Simulation summary

At the RPBE level, vacancy-mediated Ga diffusion on the W sublattice in bcc W (path: the lowest for long-range travel) (remark: the same calculation in PBEsol missed its lab check) shows a minimum eigenvalue of ΔPij = Pij(saddle) − ⟨Pij(ground state)⟩, averaged over orientations, P being the elastic dipole tensor (positive for expansion) of -4.7 eV, an intermediate principal value of the saddle-point elastic dipole tensor relative to the orientation-averaged ground state (positive = expansive) of 3.0 eV and a largest principal value of the saddle-point elastic dipole tensor relative to the orientationally averaged ground-state dipole tensor (positive for lattice expansion) of 3.4 eV.

At the DD-r2SCAN level, Niᵢ migration in zinc-blende GaP (path: the lowest for long-range travel, charge 0) (remark: not checked against measurements) shows a minimum eigenvalue of ΔPij = Pij(saddle) − ⟨Pij(ground state)⟩, averaged over orientations, P being the elastic dipole tensor (positive for expansion) of -2.6 eV, an intermediate principal value of the saddle-point elastic dipole tensor relative to the orientation-averaged ground state (positive = expansive) of -1.2 eV and a largest principal value of the saddle-point elastic dipole tensor relative to the orientationally averaged ground-state dipole tensor (positive for lattice expansion) of 1.8 eV.

According to DFT-HSE06, Geᵢ migration in zircon-type ZrSiO₄ (path: the lowest for long-range travel along one line, charge 0) (remark: a rival form or path lies close; not checked against measurements) has a minimum eigenvalue of ΔPij = Pij(saddle) − ⟨Pij(ground state)⟩, averaged over orientations, P being the elastic dipole tensor (positive for expansion) of -4.4 eV, an intermediate principal value of the saddle-point elastic dipole tensor relative to the orientation-averaged ground state (positive = expansive) of 0.8 eV and a largest principal value of the saddle-point elastic dipole tensor relative to the orientationally averaged ground-state dipole tensor (positive for lattice expansion) of 3.9 eV.

According to DFT-PBEsol, Nᵢ migration in CaF₂ (Fm3̄m, no. 225) (path: the lowest for long-range travel, charge -1) (remark: a rival form or path lies close; the supercell may bias an open shell's anisotropy; not checked against measurements) has a minimum eigenvalue of ΔPij = Pij(saddle) − ⟨Pij(ground state)⟩, averaged over orientations, P being the elastic dipole tensor (positive for expansion) of 1.2 eV, an intermediate principal value of the saddle-point elastic dipole tensor relative to the orientation-averaged ground state (positive = expansive) of 3.7 eV and a largest principal value of the saddle-point elastic dipole tensor relative to the orientationally averaged ground-state dipole tensor (positive for lattice expansion) of 4.2 eV.

According to DFT-HSE06, Laᵢ migration in zinc-blende InP (path: the lowest for long-range travel, charge +3) (remark: a rival form or path lies close; the same calculation in r2SCAN missed its lab check) has a minimum eigenvalue of ΔPij = Pij(saddle) − ⟨Pij(ground state)⟩, averaged over orientations, P being the elastic dipole tensor (positive for expansion) of -4.7 eV, an intermediate principal value of the saddle-point elastic dipole tensor relative to the orientation-averaged ground state (positive = expansive) of -2.4 eV and a largest principal value of the saddle-point elastic dipole tensor relative to the orientationally averaged ground-state dipole tensor (positive for lattice expansion) of -0.3 eV.

At the DFT-r2SCAN level, vacancy-mediated Ge diffusion on the Ta sublattice in body-centered cubic Ta (path: the lowest for long-range travel) (remark: the same calculation in PBEsol missed its lab check) shows a minimum eigenvalue of ΔPij = Pij(saddle) − ⟨Pij(ground state)⟩, averaged over orientations, P being the elastic dipole tensor (positive for expansion) of -3.4 eV, an intermediate principal value of the saddle-point elastic dipole tensor relative to the orientation-averaged ground state (positive = expansive) of 1.8 eV and a largest principal value of the saddle-point elastic dipole tensor relative to the orientationally averaged ground-state dipole tensor (positive for lattice expansion) of 2.9 eV.

At the DFT-PBEsol level, Znᵢ migration in sinoite (Si₂N₂O) (path: the lowest for long-range travel along one line, charge +2) (remark: not checked against measurements) shows a minimum eigenvalue of ΔPij = Pij(saddle) − ⟨Pij(ground state)⟩, averaged over orientations, P being the elastic dipole tensor (positive for expansion) of 5.0 eV, an intermediate principal value of the saddle-point elastic dipole tensor relative to the orientation-averaged ground state (positive = expansive) of 8.6 eV and a largest principal value of the saddle-point elastic dipole tensor relative to the orientationally averaged ground-state dipole tensor (positive for lattice expansion) of 15.0 eV.

At the RPBE level, vacancy-mediated In diffusion on the Ag sublattice in Ag (Fm3̄m, no. 225) (path: the lowest for long-range travel) (remark: a rival form or path lies close; the same calculation in PBEsol missed its lab check) shows a minimum eigenvalue of ΔPij = Pij(saddle) − ⟨Pij(ground state)⟩, averaged over orientations, P being the elastic dipole tensor (positive for expansion) of -0.1 eV, an intermediate principal value of the saddle-point elastic dipole tensor relative to the orientation-averaged ground state (positive = expansive) of 0.5 eV and a largest principal value of the saddle-point elastic dipole tensor relative to the orientationally averaged ground-state dipole tensor (positive for lattice expansion) of 4.8 eV.

At the DFT-PBEsol level, vacancy-mediated Te diffusion on the C sublattice in C (Fd3̄m, no. 227) (path: the lowest for long-range travel, charge 0) (remark: depends on the cell's size; the same calculation in r2SCAN missed its lab check) shows a minimum eigenvalue of ΔPij = Pij(saddle) − ⟨Pij(ground state)⟩, averaged over orientations, P being the elastic dipole tensor (positive for expansion) of -37.3 eV, an intermediate principal value of the saddle-point elastic dipole tensor relative to the orientation-averaged ground state (positive = expansive) of 24.3 eV and a largest principal value of the saddle-point elastic dipole tensor relative to the orientationally averaged ground-state dipole tensor (positive for lattice expansion) of 39.2 eV.

According to DFT-r2SCAN, In migration by the vacancy mechanism in Nb (Im-3m) (path: the lowest for long-range travel, on Nb's site, paired with a vacancy of Nb) (remark: a rival form or path lies close; the same calculation in PBEsol missed its lab check) has a minimum eigenvalue of ΔPij = Pij(saddle) − ⟨Pij(ground state)⟩, averaged over orientations, P being the elastic dipole tensor (positive for expansion) of -4.6 eV, an intermediate principal value of the saddle-point elastic dipole tensor relative to the orientation-averaged ground state (positive = expansive) of 1.2 eV and a largest principal value of the saddle-point elastic dipole tensor relative to the orientationally averaged ground-state dipole tensor (positive for lattice expansion) of 3.2 eV.

At the DFT-PBEsol level, Pdᵢ migration in A-La₂O₃ (path: the lowest for long-range travel within one plane, charge 0) (remark: a rival form or path lies close; not checked against measurements) shows a minimum eigenvalue of ΔPij = Pij(saddle) − ⟨Pij(ground state)⟩, averaged over orientations, P being the elastic dipole tensor (positive for expansion) of -4.3 eV, an intermediate principal value of the saddle-point elastic dipole tensor relative to the orientation-averaged ground state (positive = expansive) of -4.1 eV and a largest principal value of the saddle-point elastic dipole tensor relative to the orientationally averaged ground-state dipole tensor (positive for lattice expansion) of -0.2 eV.

At the DFT-PBEsol level, Siᵢ migration in zinc-blende GaAs (path: the lowest for long-range travel, charge 0) (remark: a rival form or path lies close; the same calculation in r2SCAN missed its lab check) shows a minimum eigenvalue of ΔPij = Pij(saddle) − ⟨Pij(ground state)⟩, averaged over orientations, P being the elastic dipole tensor (positive for expansion) of -2.9 eV, an intermediate principal value of the saddle-point elastic dipole tensor relative to the orientation-averaged ground state (positive = expansive) of -1.8 eV and a largest principal value of the saddle-point elastic dipole tensor relative to the orientationally averaged ground-state dipole tensor (positive for lattice expansion) of 2.0 eV.